{"formula": "gas-phase reaction MoCl5 + Si(NH2)4 → Mo(NH2)Cl4 + SiCl(NH2)3", "case": "second reactant: a molecular model of an amino group; surface modeled: silicon nitride", "xc": "transition-state theory with Eckart tunneling on r²SCAN-D4//ωB97X-D3(BJ)", "remark": "not checked against measurements; a lower saddle may exist; overstated, as the saddle lies below the reactants", "log₁₀ of the rate coefficient in cm³ molecule⁻¹ s⁻¹ at 100 °C in the high-pressure limit": -16.9, "log₁₀ of the rate coefficient in cm³ molecule⁻¹ s⁻¹ at 200 °C in the high-pressure limit": -16.7, "log₁₀ of the rate coefficient in cm³ molecule⁻¹ s⁻¹ at 300 °C in the high-pressure limit": -16.6, "log₁₀ of the rate coefficient in cm³ molecule⁻¹ s⁻¹ at 400 °C in the high-pressure limit": -16.5}
{"formula": "gas-phase reaction Si(CH3)2(N(CH3)2)2 + cyclo[OSiH2OSiH2] → Si(CH3)2(N(CH3)2)(OSiH2OSiH2N(CH3)2)", "case": "second reactant: a molecular model of a siloxane ring of two Si; surface modeled: silica", "xc": "transition-state theory with Eckart tunneling on r²SCAN-D4//ωB97X-D3(BJ)", "remark": "not checked against measurements; overstated, as the saddle lies below the reactants", "log₁₀ of the rate coefficient in cm³ molecule⁻¹ s⁻¹ at 100 °C in the high-pressure limit": -18.5, "log₁₀ of the rate coefficient in cm³ molecule⁻¹ s⁻¹ at 200 °C in the high-pressure limit": -18.1, "log₁₀ of the rate coefficient in cm³ molecule⁻¹ s⁻¹ at 300 °C in the high-pressure limit": -17.7, "log₁₀ of the rate coefficient in cm³ molecule⁻¹ s⁻¹ at 400 °C in the high-pressure limit": -17.4}